Simulation summary

LDA gives In3GaSe2S2 (space group P3m1) (remark: doubtful: the gap is so narrow that the bands may be inverted) an electron band mass of 0.07 m_0.

GGA-PBEsol predicts that KYHf$_{2}$S$_{6}$ (space group Amm2) has an electron band mass of 0.49 m_0.

vdW-DF gives WMoS4 (space group P-6m2) (+2.4% biaxial strain in the (0001) plane, other dimensions held) an electron band mass of 0.68 m_0.

GGA-PBEsol gives PbZnS$_{2}$ (space group Cm) (under biaxial strain of +1.5% in the (010) plane, other dimensions fixed) an electron band mass of 0.21 m_0.

r²SCAN predicts that GeSSe (space group P3m1) (remark: doubtful: the gap is so narrow that the bands may be inverted) has an electron band mass of 0.28 m_0.

LDA predicts that Cs$_{2}$LiYF$_{6}$ (space group Fm-3m) has an electron band mass of 0.44 m_0.

GGA-PBE predicts that ordered Hf$_{0.25}$Ti$_{0.75}$O$_{2}$ (space group Cm) has an electron band mass of 0.71 m_0.

GGA-PBE predicts that CsKAgScCl6 (space group F-43m) (remark: doubtful) has an electron band mass of 3.16 m_0.

LDA gives ordered Zr$_{0.5}$Ti$_{0.5}$O$_{2}$ (space group Pmn2$_{1}$) ((001)-plane biaxial strain: -1%) an electron band mass of 0.93 m_0.

PW91 predicts that CdSnO$_{2}$ (space group P2$_{1}$/m) has an electron band mass of 0.43 m_0.

GGA-PBE predicts that ScNbO4 (space group Cmmm) (+2.4% biaxial strain in the (010) plane, other dimensions held) has an electron band mass of 0.89 m_0.

GGA-PBEsol predicts that a sheet of NiV2O6 (remark: doubtful) has an electron band mass of 3.31 m_0.

PBE+D3(BJ) gives NiPS$_{3}$ (space group C2/m) (remark: doubtful: the k-points may have missed a band edge, or a crossing of bands) an electron band mass of 1.20 m_0.

LDA gives ScGa$_{2}$AlO$_{6}$ (space group Cm) ((100)-plane biaxial strain: +1.5%) an electron band mass of 0.34 m_0.

GGA-PBE predicts that Na2CuClBr2 (space group P3m1) (on the lattice of Ag2CuClBr2) has an electron band mass of 0.31 m_0.

GGA-PBEsol gives In$_{5}$AlP$_{6}$ (space group Cm) (-3% [001] uniaxial strain) an electron band mass of 0.08 m_0.